gas-phase reaction Hf(CH3O)3Cp + Si(OH)(CH3)(OSiH3)2 → Hf(OSi(CH3)(OSiH3)2)(CH3O)2Cp + CH3OH, second reactant: a molecular model of a silanol beside a methyl; surface modeled: a low-k organosilicate by r2SCAN-D4//ωB97X-D3(BJ) (remark: not checked against measurements) → reaction enthalpy at 298 K -33.5 kJ/mol
protolytic elimination of HF from NbF₅ + HI to form NbF₄I in the gas phase by PW6B95-D3(BJ)//ωB97X-D3(BJ) (remark: the same calculation in ωB97M-V missed its lab check on transition metals' reaction enthalpies) → reaction enthalpy at 298 K 37.2 kJ/mol
gas-phase reaction TiCp2HCl → TiCp2 + HCl by CCSD(T)//PBE0-D3(BJ) (remark: not checked against measurements) → reaction enthalpy at 298 K 221.5 kJ/mol
gas-phase reaction Rh(EtCp)(cod) → RhH(cod) + cyclo[C(CHCH3)CHCHCHCH], cod: 1,5-cyclooctadiene by optB88-vdW//PBE0-D3(BJ) (remark: not checked against measurements) → reaction enthalpy at 298 K 285.6 kJ/mol
gas-phase silylation Ru(C2H5)Cp(CO)2 + SiH4 → Ru(SiH3)Cp(CO)2 + C2H6 by PW6B95-D3(BJ)//ωB97X-D3(BJ) (remark: not checked against measurements) → reaction enthalpy at 298 K -127.5 kJ/mol
gas-phase reaction GaH2(SH) → GaH + H2S by r2SCAN-D4//PBE0-D3(BJ) (remark: not checked against measurements) → reaction enthalpy at 298 K 176.4 kJ/mol
gas-phase reaction Zn(iPr-amd)(C2H5) → Zn(iPr-amd) + C2H5, iPr-amd: N,N'-diisopropylacetamidinate by r2SCAN-D4//PBE0-D3(BJ) (remark: not checked against measurements) → reaction enthalpy at 298 K 260.5 kJ/mol
gas-phase reaction Zn(nPr)2 → ZnH(nPr) + propene by r2SCAN-D4//PBE0-D3(BJ) (remark: not checked against measurements) → reaction enthalpy at 298 K 97.5 kJ/mol
gas-phase reaction HCl + Si(NH2)3 → H + SiCl(NH2)3, second reactant: a molecular model of a K centre, which is a threefold Si with an unpaired electron; surface modeled: silicon nitride by PBE0-D3(BJ)//ωB97X-D3(BJ) (remark: not checked against measurements) → reaction enthalpy at 298 K -67.0 kJ/mol
gas-phase reaction Mg(thd)2 + H2O → Mg(OH)(thd) + Hthd, thd: 2,2,6,6-tetramethyl-3,5-heptanedionato by PBE0-D3(BJ) (remark: not checked against measurements) → reaction enthalpy at 298 K 136.9 kJ/mol, reaction entropy at 298 K and 1 bar 68 J/(mol K)
gas-phase reaction CH3CH2OH → CH3CHOH + H by r2SCAN+rVV10//PBE0-D3(BJ) (remark: not checked against measurements) → reaction enthalpy at 298 K 370.5 kJ/mol
the gas-phase reaction Si(CH3)3(OCH3) + Si(OOH)(OSiH3)3 → Si(CH3)3(OOSi(OSiH3)3) + CH3OH, second reactant: a molecular model of a hydroperoxide; surface modeled: silica by ωB97M-V//ωB97X-D3(BJ) (remark: not checked against measurements) → reaction enthalpy at 298 K -11.4 kJ/mol, Gibbs energy of reaction at 100 °C and 1 bar 0.7 kJ/mol, Gibbs energy of reaction at 200 °C and 1 bar 4.3 kJ/mol, Gibbs energy of reaction at 300 °C and 1 bar 7.9 kJ/mol, Gibbs energy of reaction at 400 °C and 1 bar 11.5 kJ/mol